First-principles data

When B1 CaPo is calculated with r2SCAN, the enthalpy of formation is -1.65 eV/atom. When NaO<sub>3</sub> in Imm2 is calculated with r2SCAN+U, the enthalpy of formation is -0.73 eV/atom. We ran r2SCAN+D4 on alpha-P<sub>4</sub>S<sub>4</sub> in C2/c and found that its enthalpy of formation is -0.16 eV/atom. Experimentally, P4S4 (phase not stated) has a formation enthalpy of -170.5 kJ/mol (298 K). We ran HSEsol on BaNiO3 in P6_3cm, No. 185 and found that its enthalpy of formation is -1.85 eV/atom. We ran r2SCAN+U on CaCo<sub>2</sub>O<sub>4</sub> in Pmmn and found that its enthalpy of formation is -1.88 eV/atom. We ran r2SCAN+rVV10 on Cd<sub>2</sub>ZnTe<sub>3</sub> in Imm2 and found that its enthalpy of formation is -0.52 eV/atom. When SrSc<sub>2</sub>S<sub>4</sub> in Pnma is calculated with r2SCAN, the enthalpy of formation is -2.31 eV/atom. We ran HSE06+D3 on ZrS<sub>2</sub> in P-3m1 and found that its enthalpy of formation is -1.75 eV/atom. As measured, it has a formation enthalpy of -577.4 kJ/mol (hexagonal, 298 K).